First-principles data

Calculations on the reaction [C4H9S]* + TiCl4 → Cl* + [C4H9S]TiCl3 at a full inhibitor layer of butanethiol (bound by BuSH → C4H9S* + ½ H2; 5.6 per nm²), less one molecule per cell, on clean TiN(100) (cell footprint 1.78 nm², gas pressure set to 10 Pa) with transition-state theory on optB88-vdW//r²SCAN+rVV10 (remark: not checked against measurements; from a constrained structure, not a true saddle; its electronic state is in doubt; the reference layer relaxed to a lower form; with estimated vibrations) yield an Arrhenius activation energy for reaction from the adsorbed state (250 °C) of 1.15 eV and a log10 of the rate constant from the adsorbed state in s⁻¹ at 250 °C of 0.1.
Calculations on the reaction Ru(EtCp)* + H2 → RuH(EtCp)* + H* (with that H on an atom that held the fragment) on non-crystalline Al2O3 with 7.2 OH groups per square nanometre and Ru(EtCp) grafted onto O by reaction of 1,1′-diethylruthenocene with a surface O-H group (EtCpH eliminated) (cell footprint 1.11 nm², gas pressure set to 10 Pa) with transition-state theory on HSE06-D3(BJ)//r²SCAN+rVV10 (remark: not checked against measurements; one patch of a glass that a learned potential made; the adsorbed molecule has a nearly broken bond; the slab has a lower form) yield an Arrhenius activation energy for reaction from the adsorbed state (250 °C) of 0.84 eV, a log10 of the rate constant from the adsorbed state in s⁻¹ at 250 °C of 5.0 and a log10 of the forward rate per site in s⁻¹ at 250 °C, ignoring the reverse reaction of -4.6.
Calculations on the reaction Hf(NO3)4 → HfN4O12* (with its ring open) at a full inhibitor layer of acetic acid (bound by AcOH → C2H3O2* + ½ H2; 6.7 per nm²) on bare Cu(111) (1.48 nm² cell, gas at 10 Pa) with transition-state theory on rev-vdW-DF2//r²SCAN+rVV10 (remark: not checked against measurements; an unconfirmed saddle; the inhibitors move aside, over an unknown barrier; with estimated vibrations) yield an Arrhenius activation energy for reaction from the adsorbed state (250 °C) of 1.21 eV, a log10 of the rate constant from the adsorbed state in s⁻¹ at 250 °C of 1.4, a common logarithm of the rate coefficient for the reverse process (per second) at 250 °C of 0.1 and a log10 of the forward rate per site in s⁻¹ at 250 °C, ignoring the reverse reaction of -7.8.
Calculations on the reaction Mo(CO)6 → Mo(CO)5* + CO on amorphous WO3 with 4.1 × 10¹⁴ OH/cm² (model of W native oxide) (cell footprint 1.46 nm², gas pressure set to 10 Pa) with transition-state theory on rev-vdW-DF2//r²SCAN+rVV10 (remark: this method missed its lab check on sticking probabilities; an approximate top, which may be no true saddle; one patch of a glass that a learned potential made) yield an Arrhenius activation energy for reaction from the adsorbed state (250 °C) of 1.21 eV, a log10 of the rate constant from the adsorbed state in s⁻¹ at 250 °C of 1.5, a common logarithm of the rate coefficient for the reverse process (per second) at 250 °C of 8.7 and a log10 of the reaction probability per impingement at T = 250 °C of -11.9.
Calculations on the reaction RuCpEt(CO)2 → RuC9H10O2* (in which the surface's Si-N bond parts; RuCpEt(CO)2 = dicarbonyl(cyclopentadienyl)(ethyl)ruthenium) at a full inhibitor layer of acetic acid (bound by AcOH + NH2* → C2H3O2* + NH3; 4.3 per nm²) on amorphous Si3N4 with 4.3×10¹⁴ cm⁻² NH2 and 4.3×10¹⁴ cm⁻² NH (cell footprint 1.16 nm², gas pressure set to 10 Pa) with transition-state theory on optB88-vdW//r²SCAN+rVV10 (remark: not checked against measurements; its edge-sharing tetrahedra may be unusually reactive; one patch of a glass that a learned potential made; the slab has a lower form; with estimated vibrations) yield an Arrhenius activation energy for reaction from the adsorbed state (250 °C) of 1.76 eV, a log10 of the rate constant from the adsorbed state in s⁻¹ at 250 °C of -6.6, a common logarithm of the rate coefficient for the reverse process (per second) at 250 °C of -0.6 and a log10 of the forward rate per site in s⁻¹ at 250 °C, ignoring the reverse reaction of -11.5.
Calculations on the reaction O-H* + Hf(OiPr)4 → O-Hf(OiPr)3* + iPrOH (Hf(OiPr)4 = tetraisopropoxohafnium) at a full inhibitor layer of (dimethylamino)trimethylsilane (bound by SiMe3(NMe2) + H* → SiC3H9* + C2H7N; 2.8 per nm²), less one molecule per cell, on OH-terminated amorphous SiO2 (4.1 OH nm⁻²) (cell footprint 1.45 nm², gas pressure set to 10 Pa) with transition-state theory on r²SCAN+rVV10 (remark: not checked against measurements; crowded by its periodic images; from a constrained structure, not a true saddle; one patch of a glass that a learned potential made; the slab has a lower form; with estimated vibrations) yield an Arrhenius activation energy for reaction from the adsorbed state (250 °C) of 0.05 eV, a log10 of the attempt frequency for reaction from the adsorbed state in s⁻¹ at 250 °C of 10.8 and a log10 of the rate constant from the adsorbed state in s⁻¹ at 250 °C of 10.4.
Calculations on the reaction iPrOH → OiPr* + H* (by O-H scission; iPrOH = isopropanol) on Ru (0001), bare (cell footprint 1.01 nm², gas pressure set to 10 Pa) with transition-state theory on r²SCAN+rVV10 (remark: this method missed its lab check on sticking probabilities; with estimated vibrations) yield an Arrhenius activation energy for reaction from the adsorbed state (250 °C) of 0.52 eV, a log10 of the attempt frequency for reaction from the adsorbed state in s⁻¹ at 250 °C of 12.7, a log10 of the rate constant from the adsorbed state in s⁻¹ at 250 °C of 7.7, a common logarithm of the rate coefficient for the reverse process (per second) at 250 °C of -0.8 and a log10 of the reaction probability per impingement at T = 250 °C of -0.1.
Calculations on the reaction O-H* + Ru(EtCp)2 → O-Ru(EtCp)* + EtCpH (Ru(EtCp)2 = bis(ethylcyclopentadienyl)ruthenium) on OH-terminated amorphous InGaZnO4 (6.9 OH nm⁻²) (cell footprint 1.16 nm², gas pressure set to 10 Pa) with transition-state theory on rev-vdW-DF2//r²SCAN+rVV10 (remark: this method missed its lab check on sticking probabilities; crowded by its periodic images; one patch of a glass that a learned potential made; the slab has a lower form) yield an Arrhenius activation energy for reaction from the adsorbed state (250 °C) of 1.73 eV and a log10 of the rate constant from the adsorbed state in s⁻¹ at 250 °C of -4.4.